Simulation summary

Formula	System	Theory	Remark	Result
AB-type thermal ALD process for Mo on Mo(110) (A = Mo((CH$_{3}$)$_{3}$CN)2(N(CH$_{3}$)$_{2}$)2, B = H$_{2}$O)	doses: 10 Pa for 2 s then 100 Pa for 10 s, with 5 s purges	a mean-field microkinetic model on RPBE//rev-vdW-DF2 (worse than guessing on published processes)	this model missed its lab check; the model has no sink for the precursor's carbon, so any that stays limits growth; saturation is unsure, as dense layers rebuild the surface; no growth of Mo, with solid Mo2C favoured; that may be false, as this functional puts deposition too far uphill; not yet steady	net Mo growth per cycle (200 °C) 0.00 atoms/nm²
thermal ALD cycle MoBr$_{4}$ → purge → SiCl$_{4}$ → purge → H$_{2}$ → purge for Mo$_{3}$Si on the Si-terminated (110) surface of Mo$_{3}$Si	doses: 10 Pa for 2 s then 100 Pa for 10 s then 100 Pa for 10 s, with 5 s purges	a mean-field microkinetic model on optB88-vdW//rev-vdW-DF2 (worse than guessing on published processes)	this model missed its lab check; growth from the precursor alone may be false; no growth of Mo3Si, with solid MoBr2 favoured; that may be false, as this functional puts deposition too far uphill; not yet steady	net Mo growth per cycle (100 °C) 0.0054 atoms/nm²; net Si growth per cycle (100 °C) 0.00 atoms/nm²
thermal ALD of MoSi$_{2}$ on Si-terminated tetragonal MoSi$_{2}$(112) using MoF$_{5}$ and then Si$_{3}$H$_{8}$	doses: 10 Pa for 2 s then 100 Pa for 10 s, with 5 s purges	a mean-field microkinetic model on rev-vdW-DF2 (worse than guessing on published processes)	this model missed its lab check; growth from the precursor alone may be false; saturation is unsure, as dense layers rebuild the surface; by-products leave only because the model's crowding weakens their binding; unlimited, CVD-like growth from an endless supply of gas, off the film's composition; the outcome rests on a by-product's vapour pressure, which is very unsure	net Mo growth per cycle (100 °C) 2100 atoms/nm²; net Si growth per cycle (100 °C) 0.00 atoms/nm²